Simulation summary

formula; space group; theory; result
Co3Pt2Rh2; C2/m, No. 12; r2SCAN; "ωp 4.70 eV; r.m.s. Fermi speed 3.39 ×10⁵ m/s; product of resistivity and mean free path 9.07 ×10⁻¹⁶ Ω m²; plasma frequency along the direction where it is lowest 4.40 eV; maximum Drude plasma frequency 4.88 eV; ρλ along the most favorable axis 8.07 ×10⁻¹⁶ Ω m²"
As2Au3Na2Tl; R-3m, No. 166; r2SCAN; "ωp 0.68 eV; r.m.s. Fermi speed 3.87 ×10⁵ m/s; product of resistivity and mean free path 480 ×10⁻¹⁶ Ω m²; plasma frequency along the direction where it is lowest 0.35 eV; maximum Drude plasma frequency 0.80 eV; ρλ along the most favorable axis 356 ×10⁻¹⁶ Ω m²"
AlLaMg14; P-6m2, No. 187; r2SCAN; "ωp 3.68 eV; r.m.s. Fermi speed 4.83 ×10⁵ m/s; product of resistivity and mean free path 20.7 ×10⁻¹⁶ Ω m²; plasma frequency along the direction where it is lowest 2.87 eV; maximum Drude plasma frequency 4.03 eV; ρλ along the most favorable axis 17.8 ×10⁻¹⁶ Ω m²"
AsPPt2Rb4; Amm2, No. 38; r2SCAN+rVV10; "ωp 1.76 eV; r.m.s. Fermi speed 4.28 ×10⁵ m/s; product of resistivity and mean free path 75.0 ×10⁻¹⁶ Ω m²; plasma frequency along the direction where it is lowest 0.20 eV; maximum Drude plasma frequency 2.98 eV; ρλ along the most favorable axis 26.3 ×10⁻¹⁶ Ω m²"
Ca2AgZn5; Cmcm; r2SCAN; "ωp 4.47 eV; r.m.s. Fermi speed 5.93 ×10⁵ m/s; product of resistivity and mean free path 15.8 ×10⁻¹⁶ Ω m²; plasma frequency along the direction where it is lowest 3.61 eV; maximum Drude plasma frequency 4.92 eV; ρλ along the most favorable axis 13.5 ×10⁻¹⁶ Ω m²"
YAgZn4; F-43m; r2SCAN; "ωp 5.40 eV; r.m.s. Fermi speed 6.33 ×10⁵ m/s; product of resistivity and mean free path 11.3 ×10⁻¹⁶ Ω m²"
YPdIn6; P4/mmm; r2SCAN; "ωp 4.44 eV; r.m.s. Fermi speed 7.71 ×10⁵ m/s; product of resistivity and mean free path 21.1 ×10⁻¹⁶ Ω m²; plasma frequency along the direction where it is lowest 3.93 eV; maximum Drude plasma frequency 4.68 eV; ρλ along the most favorable axis 20.3 ×10⁻¹⁶ Ω m²"
Ba2Ge3Pt4Sn; P-4m2, No. 115; r2SCAN; "ωp 4.34 eV; r.m.s. Fermi speed 5.81 ×10⁵ m/s; product of resistivity and mean free path 15.9 ×10⁻¹⁶ Ω m²; plasma frequency along the direction where it is lowest 2.91 eV; maximum Drude plasma frequency 4.90 eV; ρλ along the most favorable axis 12.2 ×10⁻¹⁶ Ω m²"
CaLa2MgNi; P4/mmm; r2SCAN; "ωp 3.34 eV; r.m.s. Fermi speed 3.67 ×10⁵ m/s; product of resistivity and mean free path 17.5 ×10⁻¹⁶ Ω m²; plasma frequency along the direction where it is lowest 2.93 eV; maximum Drude plasma frequency 3.53 eV; ρλ along the most favorable axis 16.6 ×10⁻¹⁶ Ω m²"
GaMg3Zn; P1, No. 1; r2SCAN; "ωp 5.36 eV; r.m.s. Fermi speed 7.98 ×10⁵ m/s; product of resistivity and mean free path 14.7 ×10⁻¹⁶ Ω m²; plasma frequency along the direction where it is lowest 4.35 eV; maximum Drude plasma frequency 6.30 eV; ρλ along the most favorable axis 11.6 ×10⁻¹⁶ Ω m²"
NSb3Sc5; P63/mcm, No. 193; r2SCAN; "ωp 1.98 eV; r.m.s. Fermi speed 2.15 ×10⁵ m/s; product of resistivity and mean free path 29.2 ×10⁻¹⁶ Ω m²; plasma frequency along the direction where it is lowest 1.77 eV; maximum Drude plasma frequency 2.35 eV; ρλ along the most favorable axis 23.5 ×10⁻¹⁶ Ω m²"
Cu2IrTi3; Cmmm, No. 65; r2SCAN; "ωp 2.52 eV; r.m.s. Fermi speed 2.14 ×10⁵ m/s; product of resistivity and mean free path 19.1 ×10⁻¹⁶ Ω m²; plasma frequency along the direction where it is lowest 1.26 eV; maximum Drude plasma frequency 3.35 eV; ρλ along the most favorable axis 12.0 ×10⁻¹⁶ Ω m²"
Al8TiY3; R3m, No. 160; r2SCAN; "ωp 2.52 eV; r.m.s. Fermi speed 3.45 ×10⁵ m/s; product of resistivity and mean free path 27.8 ×10⁻¹⁶ Ω m²; plasma frequency along the direction where it is lowest 1.91 eV; maximum Drude plasma frequency 2.77 eV; ρλ along the most favorable axis 23.4 ×10⁻¹⁶ Ω m²"
Cu3Ni4Ti2; P-3m1, No. 164; r2SCAN; "ωp 3.13 eV; r.m.s. Fermi speed 3.28 ×10⁵ m/s; product of resistivity and mean free path 17.9 ×10⁻¹⁶ Ω m²; plasma frequency along the direction where it is lowest 2.50 eV; maximum Drude plasma frequency 3.40 eV; ρλ along the most favorable axis 15.4 ×10⁻¹⁶ Ω m²"
Al3Ba2Pd2; C2/m, No. 12; r2SCAN; "ωp 3.60 eV; r.m.s. Fermi speed 4.61 ×10⁵ m/s; product of resistivity and mean free path 19.4 ×10⁻¹⁶ Ω m²; plasma frequency along the direction where it is lowest 2.61 eV; maximum Drude plasma frequency 4.62 eV; ρλ along the most favorable axis 13.4 ×10⁻¹⁶ Ω m²"
Fe2NiGaN; P4/mmm; r2SCAN; "ωp 2.50 eV; r.m.s. Fermi speed 3.74 ×10⁵ m/s; product of resistivity and mean free path 32.8 ×10⁻¹⁶ Ω m²; plasma frequency along the direction where it is lowest 2.23 eV; maximum Drude plasma frequency 2.62 eV; ρλ along the most favorable axis 28.3 ×10⁻¹⁶ Ω m²"
EuMn2Sb2; P-3m1, No. 164; r2SCAN+rVV10; "ωp 0.60 eV; r.m.s. Fermi speed 1.90 ×10⁵ m/s; product of resistivity and mean free path 272 ×10⁻¹⁶ Ω m²; plasma frequency along the direction where it is lowest 0.44 eV; maximum Drude plasma frequency 0.66 eV; ρλ along the most favorable axis 229 ×10⁻¹⁶ Ω m²"
La2PbSb; Cmcm, No. 63; r2SCAN+rVV10; "ωp 2.17 eV; r.m.s. Fermi speed 3.33 ×10⁵ m/s; product of resistivity and mean free path 39.5 ×10⁻¹⁶ Ω m²; plasma frequency along the direction where it is lowest 1.72 eV; maximum Drude plasma frequency 2.81 eV; ρλ along the most favorable axis 24.3 ×10⁻¹⁶ Ω m²"
Cl4IrSc4; C2/c, No. 15; r2SCAN; "ωp 1.10 eV; r.m.s. Fermi speed 1.57 ×10⁵ m/s; product of resistivity and mean free path 66.3 ×10⁻¹⁶ Ω m²; plasma frequency along the direction where it is lowest 0.96 eV; maximum Drude plasma frequency 1.27 eV; ρλ along the most favorable axis 58.9 ×10⁻¹⁶ Ω m²"
N4Y3Zr2; P-3m1, No. 164; r2SCAN+rVV10; "ωp 3.15 eV; r.m.s. Fermi speed 5.21 ×10⁵ m/s; product of resistivity and mean free path 26.6 ×10⁻¹⁶ Ω m²; plasma frequency along the direction where it is lowest 1.76 eV; maximum Drude plasma frequency 3.65 eV; ρλ along the most favorable axis 19.8 ×10⁻¹⁶ Ω m²"
NiPt; Cmmm, No. 65; r2SCAN; "ωp 5.26 eV; r.m.s. Fermi speed 3.60 ×10⁵ m/s; product of resistivity and mean free path 7.88 ×10⁻¹⁶ Ω m²; plasma frequency along the direction where it is lowest 4.48 eV; maximum Drude plasma frequency 6.20 eV; ρλ along the most favorable axis 5.87 ×10⁻¹⁶ Ω m²"
Ti4SnPN2; P-6m2; r2SCAN; "ωp 3.82 eV; r.m.s. Fermi speed 3.71 ×10⁵ m/s; product of resistivity and mean free path 14.9 ×10⁻¹⁶ Ω m²; plasma frequency along the direction where it is lowest 2.31 eV; maximum Drude plasma frequency 4.38 eV; ρλ along the most favorable axis 11.6 ×10⁻¹⁶ Ω m²"
MgHf3Ir4; R-3m; r2SCAN; "ωp 4.96 eV; r.m.s. Fermi speed 4.82 ×10⁵ m/s; product of resistivity and mean free path 11.0 ×10⁻¹⁶ Ω m²; plasma frequency along the direction where it is lowest 4.75 eV; maximum Drude plasma frequency 5.06 eV; ρλ along the most favorable axis 10.7 ×10⁻¹⁶ Ω m²"
Ag8Ga4In; C2/m, No. 12; r2SCAN; "ωp 6.14 eV; r.m.s. Fermi speed 8.94 ×10⁵ m/s; product of resistivity and mean free path 12.6 ×10⁻¹⁶ Ω m²; plasma frequency along the direction where it is lowest 5.55 eV; maximum Drude plasma frequency 6.47 eV; ρλ along the most favorable axis 11.7 ×10⁻¹⁶ Ω m²"